Compound  Symmetry  Case  Theory  Remark  Result
Sc$_{5}$Mg  P$\bar{6}$m2, #187  -  DFT (r2SCAN)  -  lattice parameter a 3.304 angstrom; lattice parameter c 15.79 angstrom
CrMo$_{3}$Ta$_{2}$C$_{6}$  P3m1, #156  neutral vacant molybdenum site (site 2 of 3), 48-atom supercell, elemental reference states  PET-MAD-S 1.6 (machine-learned potential)  -  formation energy 5.39 eV
NaCrSe2  R3m  As substituting for Se (site 2 of 2), 1 in 14  DFT (r2SCAN)  -  ΔE$_{sub}$ 2.07 eV
Al$_{5}$Ga$_{2}$InAs$_{8}$  Cm, #8  thallium-on-aluminum substitution (site 1 of 5), on 1 of 10 sublattice sites  DFT-PBEsol  -  ΔE$_{sub}$ 1.34 eV
Sc4Ga5Al  P4/m  -  DFT (r2SCAN)  -  lattice parameter a 6.667 angstrom; lattice parameter c 4.171 angstrom
InCrS3  Cmc21  sheet, 1 layer  r²SCAN+rVV10  -  maximum site-projected spin moment 2.926 Bohr magnetons
Zn3AsBr2I  Pm  neutral Zn vacancy (next to 1 As and 3 Br), 28-atom cell  hybrid DFT (HSE06)  doubtful: the moment doesn't fit the electron count, so bands are partly filled on this k-mesh  calculated widest DOS gap near the Fermi level E$_{F}$ 1.226 eV; calculated energy gap between occupied and unoccupied states 0.000 eV; total spin moment per cell 1 Bohr magnetons; maximum site-projected spin moment 0.453 Bohr magnetons
CdIn7P4As3Sb  P1  middle pair  DFT-PBEsol  doubtful: the cells may differ in a second way, such as a distortion that only some of them made, so their differences needn't come from the stated change  pair binding energy (negative = bound) 0.068 eV